First-principles data

Q: What does v2-sregTM give for the (11-20) surface of Sc2TeSe in P-6m2 (5.8 Å film)?
A: The density of states within about 0.2 eV of the Fermi energy is 0.810 states/eV per atom.